- orthorhombic Ag2CdZrSSe3 (Amm2, no. 38): HSE06 calculated VBM–CBM gap 1.5 eV
- orthorhombic Pd2AlPb3 (Fmm2, no. 42), at the lattice parameters of Pd2InPb3: HSEsol calculated VBM–CBM gap 0.0 eV
- monoclinic CrTa4NbSi6 (P2/m, no. 10): r²SCAN+rVV10 calculated VBM–CBM gap 0.0 eV
- trigonal HfW2O8 (P-3m1, no. 164), (0001)-plane biaxial strain: +2%: rev-vdW-DF2 calculated VBM–CBM gap 3.6 eV
- monoclinic CuWS4 (P2/c, no. 13), at 4 GPa: PBEsol calculated VBM–CBM gap 0.0 eV
- tetragonal ordered Zn0.2Cd0.8Se (I-4, no. 82): GW (G0W0 from PBE) calculated VBM–CBM gap 1.5 eV
- orthorhombic Na2H11PO8 (Pmn2_1, no. 31), +3% strain along the [100] axis, no transverse cell relaxation: rVV10 calculated VBM–CBM gap 4.8 eV
- SrAgAsS4 (I-4), on the lattice of BaAgAsS4: HSE06 calculated VBM–CBM gap 3.0 eV
- tetragonal CsFeSb (P4/nmm, no. 129), at 2 GPa: PBEsol calculated VBM–CBM gap 0.0 eV
- SiGe (P3m1): HSE06 calculated VBM–CBM gap 1.1 eV [experiment: Si0.5Ge0.5 (alloy, amorphous): optical gap 1.43 eV (film, hydrogenated a-Si,Ge:H, about 50 at.% Ge, magnetron sputtered, Tauc plot)]
- C10H14O4Pt (P-1), -1.6% biaxial strain in the (001) plane: HSE06+D3 calculated VBM–CBM gap 3.5 eV
- cubic Ag (Pm-3n, no. 223): PBEsol calculated VBM–CBM gap 0.0 eV [experiment: Ag (Fm-3m): band gap 0 eV (a metal, no gap)]
- BaYBi (I4/mmm): WC calculated VBM–CBM gap 0.0 eV
- trigonal Mg3HgZn4Te8 (P3m1, no. 156): r²SCAN calculated VBM–CBM gap 1.0 eV
- monoclinic PdAg2F5 (C2/m, no. 12): HSE06 calculated VBM–CBM gap 0.0 eV
- orthorhombic Mg2Si (Pnma, no. 62), uniaxial [001] strain of +0.8%: HSE06 calculated VBM–CBM gap 0.0 eV [experiment: unstrained Mg2Si (Fm-3m): band gap 0.8 eV (approximate value)]
- Hf6CdBi2 (P-62m): HSE06 calculated VBM–CBM gap 0.0 eV
- trigonal Hg2Be4Se3Te3 (P3m1, no. 156): r²SCAN calculated VBM–CBM gap 0.2 eV
- cubic LiCoC4O4 (P-43m, no. 215): HSE06 calculated VBM–CBM gap 5.4 eV
- Sn2N3O10 (Cm): LDA calculated VBM–CBM gap 0.0 eV
- orthorhombic ordered AlAs0.8Sb0.2 (Imm2, no. 44), under biaxial strain of +3.6% in the (001) plane, other dimensions fixed: HSE06 calculated VBM–CBM gap 1.7 eV
- Mg2BeCd3Te6 (P3m1), -1.5% biaxial strain in the (0001) plane: HSE06 calculated VBM–CBM gap 1.9 eV
- trigonal Ge3S2Te4 (P3m1, no. 156): N12-SX calculated VBM–CBM gap 0.0 eV
- Hf2Pt2S3Se5 (P3m1): rev-vdW-DF2 (remark: doubtful: the gap is so narrow that the bands may be crossed or inverted) calculated VBM–CBM gap 0.1 eV